compound & case & method & remark & result \\
\hline
H interstitial in amorphous In-Ga-O (In:Ga = 1:2) & 180-atom supercell, sample 5 & hybrid DFT (HSE06) & a learned potential made the glass; not checked against measurements; the RPA puts such levels lower in energy & depth of the (+1/-1) level below the conduction band edge with each charge state at its most stable site and only the hydride counted at -1 -0.67 eV; +1/-1 transition level depth below the conduction band edge, from the global-minimum site of each charge state -0.43 eV \\
O interstitial in amorphous In-Ga-Zn-O (In:Ga:Zn = 2:1:1) & site whose relaxed geometry at charge 0 is a peroxide anion, cation neighbors In at 2.12 and 2.22 Å for one O, Zn at 2.01 Å and In at 2.16 Å for its partner & DD-PBE0 & a learned potential made the glass; not checked against measurements, and a related check on crystals missed; a single hole may be bound too weakly; one site in one model & (0/-) charge transition level below the CBM 0.10 eV; (-/2-) charge transition level below the CBM 1.32 eV; (0/-) charge transition level above the VBM 3.00 eV; (-/2-) charge transition level above the VBM 1.78 eV \\
chlorine incorporated in place of oxygen in an amorphous InGaZnO4 network quenched at 3 kelvin per picosecond & O site, original bond lengths Zn–O 2.02 Å, In–O 2.07 Å, Zn–O 2.10 Å, In–O 2.12 Å & DFT (r2SCAN) & a learned potential made the glass; not checked against measurements; one site in one model; the ion has left its site, so it's more like an interstitial near a neutral vacancy; includes a lasting rearrangement of the glass; in a larger cell the conduction band may take its electrons & (+/-) charge transition level below the CBM -0.90 eV \\
h-BN (monolayer, freestanding) with O_B and an adjacent H adatom & - & rev-vdW-DF2 & the electrons may not be bound; the conduction band edge is a weakly bound state; such values missed their lab check & (-/2-) charge transition level below the CBM -1.00 eV \\
N on O's site in amorphous In-Zn oxide (In:Zn = 1:1) & at an O site originally bonded to Zn at 1.96 Å, In at 2.02 Å, In at 2.14 Å & DD-PBE0 & a learned potential made the glass; not checked against measurements, and a related check on crystals missed; one site in one model & (+/-) charge transition level below the CBM 0.60 eV; (+/-) charge transition level above the VBM 2.16 eV \\
a-InGaZnO (In:Ga:Zn = 3:2:1) with one O atom replaced by Cl & O site, original bond lengths 1.84 Å (Ga), 2.08 Å (In), 2.11 Å (In) & DD-PBE0 & a learned potential made the glass; not checked against measurements; one site in one model; the ion has left its site, so it's more like an interstitial near a neutral vacancy & (+/-) charge transition level below the CBM -0.79 eV \\
a-InGaZnO (In:Ga:Zn = 5:1:3) with one O atom replaced by N & site mean & hybrid DFT (HSE06) & a learned potential made the glass; not checked against measurements, and a related check on crystals missed; the RPA puts such levels lower in energy & (+/-) charge transition level below the CBM 0.54 eV \\
O-site F in amorphous In-Ga mixed oxide ([In]:[Ga] = 3:1) & in place of an O atom that had three In nearest neighbors at 2.06, 2.07 and 2.10 Å & DD-PBE0 & a learned potential made the glass; not checked against measurements; one site in one model & (+/-) charge transition level below the CBM -0.74 eV \\
O-site N in amorphous In-Zn mixed oxide ([In]:[Zn] = 1:5) & site mean & hybrid DFT (HSE06) & a learned potential made the glass; not checked against measurements, and a related check on crystals missed; a single hole may be bound too weakly & (+/0) charge transition level below the CBM 0.41 eV; (0/-) charge transition level below the CBM 0.71 eV; (+/0) charge transition level above the VBM 1.64 eV; (0/-) charge transition level above the VBM 1.35 eV \\
H interstitial in amorphous In-Ga-O (In:Ga = 1:5) & 180-atom supercell, sample 1 & HSE06 (relaxed in HSE06) & a learned potential made the glass; not checked against measurements; the RPA puts such levels lower in energy & depth of the (+1/-1) level below the conduction band edge with each charge state at its most stable site and only the hydride counted at -1 -0.47 eV; +1/-1 transition level depth below the conduction band edge, from the global-minimum site of each charge state -0.38 eV \\
a-InGaZnO (In:Ga:Zn = 5:1:6) with one O atom replaced by N & O site, original bond lengths Zn–O 2.02 Å, In–O 2.14 Å, Zn–O 2.24 Å, In–O 2.36 Å & DFT (r2SCAN) & a learned potential made the glass; not checked against measurements, and a related check on crystals missed; the RPA puts such levels lower in energy; one site in one model & (+/-) charge transition level below the CBM 0.05 eV \\
O-site F in amorphous Ga-Zn mixed oxide ([Ga]:[Zn] = 1:5) & O site, originally CN = 3 with r(O–Zn) = 1.88, 1.90 Å and r(O–Ga) = 1.98 Å & HSE06 (relaxed in HSE06) & a learned potential made the glass; not checked against measurements; one site in one model & (+/-) charge transition level below the CBM -0.87 eV \\
O interstitial in amorphous In-Zn-O (In:Zn = 2:1) & local structure when q = 0: peroxide unit, one O bound to Zn/In/In at 2.08/2.18/2.44 Å, the other to In/In at 2.26/2.27 Å & hybrid DFT (HSE06) & a learned potential made the glass; not checked against measurements, and a related check on crystals missed; the RPA puts such levels lower in energy; one site in one model; includes a lasting rearrangement of the glass & (0/2-) charge transition level below the CBM 0.80 eV \\
N on O's site in amorphous Ga-Zn oxide (Ga:Zn = 2:1) & at an O site originally bonded to Ga at 1.82 Å, Ga at 1.84 Å, Zn at 1.95 Å & HISS & a learned potential made the glass; not checked against measurements, and a related check on crystals missed; one site in one model & (+/-) charge transition level below the CBM 1.77 eV; (+/-) charge transition level above the VBM 2.47 eV \\
H interstitial in amorphous In-Ga-Zn-O (In:Ga:Zn = 3:1:1) & 168-atom supercell, sample 8 & HISS & a learned potential made the glass; not checked against measurements & depth of the (+1/-1) level below the conduction band edge with each charge state at its most stable site and only the hydride counted at -1 -0.89 eV \\
interstitial O in amorphous In-Ga-Zn oxide (In:Ga:Zn = 2:1:2) & at a site where it rests at charge 0 as a peroxide ion, with O bonded to Zn at 1.94 Å, Zn at 1.95 Å, and O bonded to Ga at 1.90 Å, Zn at 2.10 Å & HSE06 (relaxed in HSE06) & a learned potential made the glass; not checked against measurements, and a related check on crystals missed; one site in one model & (0/-) charge transition level below the CBM 0.10 eV; (-/2-) charge transition level below the CBM 1.25 eV; (0/2-) charge transition level above the VBM 1.62 eV; (0/-) charge transition level above the VBM 2.20 eV; (-/2-) charge transition level above the VBM 1.05 eV \\
an interstitial O2 molecule in amorphous In2O3 & at a site beside a void where it rests at charge 0 as a triplet O2 molecule, with O bonded to no metal, and O bonded to In at 2.54 Å & DFT (r2SCAN) & a learned potential made the glass; not checked against measurements, and a related check on crystals missed; one site in one model; in a larger cell the conduction band may take its electrons & (0/2-) charge transition level below the CBM -0.02 eV; (-/2-) charge transition level below the CBM -0.25 eV \\
O interstitial in amorphous In-Ga-Zn-O (In:Ga:Zn = 10:1:1) & site relaxing to a peroxide at q = 0, first O: d(O–In) = 2.29, 2.37 Å, second O: d(O–Zn) = 2.07 Å, d(O–In) = 2.18, 2.30 Å & hybrid DFT (HSE06) & a learned potential made the glass; not checked against measurements, and a related check on crystals missed; the RPA puts such levels lower in energy; one site in one model & (0/2-) charge transition level below the CBM 0.65 eV \\
H interstitial in amorphous In-Ga-Zn-O (In:Ga:Zn = 1:4:1) & 174-atom supercell, sample 4 & DD-PBE0 & a learned potential made the glass; not checked against measurements & depth of the (+1/-1) level below the conduction band edge with each charge state at its most stable site and only the hydride counted at -1 -0.35 eV; +1/-1 transition level depth below the conduction band edge, from the global-minimum site of each charge state 0.12 eV \\
O interstitial in amorphous Ga-Zn-O (Ga:Zn = 1:1) & at a site where it rests at charge 0 as a peroxide ion, with O bonded to Ga at 1.94 Å, Zn at 2.05 Å, Zn at 2.06 Å, and O bonded to Zn at 1.95 Å, Zn at 2.33 Å, Zn at 2.41 Å & HISS & a learned potential made the glass; not checked against measurements, and a related check on crystals missed; one site in one model & (0/2-) charge transition level below the CBM 1.77 eV; (0/2-) charge transition level above the VBM 1.69 eV \\
N on O's site in amorphous In-Ga-Zn oxide (In:Ga:Zn = 2:2:1) & at an O site originally bonded to Ga at 1.86 Å, In at 2.09 Å, In at 2.23 Å & DFT (r2SCAN) & a learned potential made the glass; not checked against measurements, and a related check on crystals missed; a single hole may be bound too weakly; one site in one model & (0/-) charge transition level below the CBM 0.51 eV; (0/-) charge transition level above the VBM 1.10 eV \\
H interstitial in amorphous In-Ga-Zn-O (In:Ga:Zn = 1:1:4) & 156-atom supercell, sample 2 & HISS & a learned potential made the glass; not checked against measurements & depth of the (+1/-1) level below the conduction band edge with each charge state at its most stable site and only the hydride counted at -1 -0.68 eV; +1/-1 transition level depth below the conduction band edge, from the global-minimum site of each charge state -0.58 eV \\
O interstitial in amorphous In-Ga-Zn-O (In:Ga:Zn = 4:1:1) & local structure when q = 0: peroxide unit, one O bound to Zn/In/In at 2.01/2.21/2.65 Å, the other to In/In at 2.20/2.26 Å & HISS & a learned potential made the glass; not checked against measurements, and a related check on crystals missed; one site in one model; includes a lasting rearrangement of the glass & (0/2-) charge transition level below the CBM 0.70 eV; (0/2-) charge transition level above the VBM 2.51 eV \\
O interstitial in amorphous In-Zn-O (In:Zn = 1:2) & at a site where it rests at charge 0 as a peroxide ion, with O bonded to Zn at 2.00 Å, Zn at 2.07 Å, In at 2.24 Å, and O bonded to In at 2.19 Å, In at 2.51 Å & HSE06 (relaxed in HSE06) & a learned potential made the glass; not checked against measurements, and a related check on crystals missed; the RPA puts such levels lower in energy; one site in one model & (0/2-) charge transition level below the CBM 0.77 eV \\